{"formula": "monoclinic ZrO₂", "sg": "No. 14", "case": "N_O–F_O, charge +1, spin 1/2, on the O site with 3 Zr at a mean 2.09 Å and the O site with 3 Zr at a mean 2.09 Å, about C1 symmetry, nucleus: Zr with 5 O at 2.05 to 2.22 Å, 1 N at 2.13 Å and 1 F at 2.35 Å, 2.13 Å from the atom with the most spin", "xc": "r2SCAN on HSE06 geometries", "remark": "this charge is never the stable one; the sign means little, as η is near 1", "⁹¹Zr quadrupole coupling constant C_Q [MHz]": -40.0}